Calculated properties

formula	symmetry	case	method	result
PdSnS2	R-3m	on the lattice of PdSnSe2	SG4	average DOS within approximately ±0.2 eV of the Fermi level 0.712 states/eV per atom; average Fermi velocity 5.485 10⁵ m/s
Ta2GaC MAX phase	P63/mmc	+1.2% biaxial strain in the (0001) plane	HISS+SOC	average DOS within approximately ±0.2 eV of the Fermi level 0.334 states/eV per atom; energy relative to the unstrained structure 4.368 meV atom⁻¹; average of the two in-plane principal stresses (tension taken as positive) 3.880 GPa